Simulation summary

Crystal & Space group & Method & Remark & Bulk modulus B [GPa] \\
\hline
Mo2 Nb1 V1 & P4/mmm, No. 123 & MACE-MPA-0 (machine-learned potential) & - & 242 \\
Ag1 Mg6 Rh1 & I4/mmm, No. 139 & DFT (PBEsol) & - & 54 \\
ScYS3 & R3c & DFT (PBEsol) & - & 79 \\
CrPd2Zn & Fmmm & r2SCAN meta-GGA & - & 148 \\
Pd2NiIn4 & R-3m & MACE-MPA-0 (machine-learned potential) & - & 70 \\
As3 Cu2 Mg2 P1 Y2 & Cm, No. 8 & MACE-MPA-0 (machine-learned potential) & - & 62 \\
LaCu2InO4 & P-3m1 & DFT (PBEsol) & - & 113 \\
Hf2 W1 & C2/m, No. 12 & r2SCAN meta-GGA & - & 140 \\
Ag1 Hf2 Pd3 & P4mm, No. 99 & DFT (PBEsol) & - & 169 \\
Mo4 Nb1 W1 & Cmmm, No. 65 & SevenNet-l3i5 (machine-learned potential) & - & 257 \\
C2 Mo3 N2 Nb1 & P-3m1, No. 164 & MACE-MPA-0 (machine-learned potential) & - & 355 \\
Cd6 S5 Se1 & R3m, No. 160 & PET-OMAD-S (machine-learned potential) & - & 59 \\
Al1 Ca3 In2 & Cmmm, No. 65 & HSE06 hybrid DFT & - & 37 \\
Ge5S2Te3 & Cm & DFT (PBEsol) & - & 44 \\
Al2 As3 B5 P4 & R3m, No. 160 & PET-OMAD-S (machine-learned potential) & - & 114 \\
Br6 Ge1 Tl1 Y1 & P312, No. 149 & SevenNet-l3i5 (machine-learned potential) & - & 12 \\
Nb3CN2 & Cm & DFT (PBEsol) & - & 320 \\
N2 P1 Rb1 & Fd-3m, No. 227 & DFT (PBEsol) & - & 175 \\
Al2 Cu1 Ti1 & P4/mmm, No. 123 & EAM (force field) & doubtful: it relaxed to a cell whose proportions differ from the given one's by over 8% & 78 \\
Lu1 N3 Zr2 & I4/mmm, No. 139 & MACE-MPA-0 (machine-learned potential) & - & 229 \\
Sr2CuO3 & Immm & PET-OMAD-S (machine-learned potential) & - & 103 \\
Al3PAsSb & C222 & PET-OMat-S (machine-learned potential) & - & 64 \\
As1 Cu1 Zn1 & P63mc, No. 186 & DFT (PBEsol) & - & 82 \\
Mo1 Ta7 & Cmmm, No. 65 & HSE06 hybrid DFT & - & 210 \\